Simulation summary

* hexagonal ZrCrAlC (#187): MACE-MPA-0 (machine-learned potential) GH 86.29 GPa, polycrystalline Young's modulus (Hill) 218.3 GPa, elastic constant C11 237.1 GPa, elastic constant C12 78.57 GPa, elastic constant C13 129.0 GPa, elastic constant C33 265.5 GPa
* tetragonal BaCuAlSi₂ (#119): PET-MAD-S 1.6 (machine-learned potential) GH 45.33 GPa, polycrystalline Young's modulus (Hill) 112.1 GPa, elastic constant C11 124.7 GPa, elastic constant C12 40.85 GPa, elastic constant C13 51.90 GPa, elastic constant C33 101.0 GPa
* NaLiMn2Cl6 (R3): PBEsol GH 12.98 GPa, polycrystalline Young's modulus (Hill) 34.36 GPa, highest Γ-point phonon frequency of the simulation cell 253.5 cm-1, maximum spin magnetic moment on a single atom 4.425 μ_B, magneto-crystalline anisotropy energy per atom (positive values indicate an easy axis) 0.003 meV atom⁻¹, MAE per unit volume (positive for easy-axis anisotropy) 0.021 MJ/m³
* monoclinic Nb₈ReWMo₂ (#12): MACE-MPA-0 (machine-learned potential) GH 60.40 GPa, polycrystalline Young's modulus (Hill) 166.7 GPa, highest Γ-point phonon frequency of the simulation cell 244.2 cm-1, ΔH_mix relative to Nb₄WMo (Cmmm) and Nb₄ReMo (Cmmm) -2.292 meV atom⁻¹, isotropic Poisson ratio (VRH) 0.380, vL (polycrystal) 5.438 km s⁻¹
* tetragonal RuRh₂Pd (#123): MACE-MPA-0 (machine-learned potential) GH 128.7 GPa, polycrystalline Young's modulus (Hill) 329.1 GPa, elastic constant C11 469.1 GPa, elastic constant C12 102.1 GPa, elastic constant C13 184.3 GPa, elastic constant C33 351.9 GPa
* hexagonal ordered Cs₀.₅Rb₀.₅MnBr₃ (#187): PBEsol (remark: not the ground state) GH 4.22 GPa, polycrystalline Young's modulus (Hill) 11.60 GPa, highest Γ-point phonon frequency of the simulation cell 225.2 cm-1, maximum spin magnetic moment on a single atom 4.455 μ_B, ΔH_mix relative to CsMnBr₃ (P63/mmc) and RbMnBr₃ (P63/mmc) 0.644 meV atom⁻¹, isotropic Poisson ratio (VRH) 0.374
* trigonal SrFeO₆I (#149): PBEsol (remark: not the ground state) GH 41.55 GPa, polycrystalline Young's modulus (Hill) 108.7 GPa, elastic constant C11 194.9 GPa, elastic constant C12 100.3 GPa, elastic constant C13 52.49 GPa, elastic constant C33 107.0 GPa
* rhombohedral BaPd₂Au (#166): PET-OMat-S (machine-learned potential) GH 20.74 GPa, polycrystalline Young's modulus (Hill) 54.71 GPa, elastic constant C11 132.7 GPa, elastic constant C12 48.80 GPa, elastic constant C13 8.02 GPa, elastic constant C33 83.96 GPa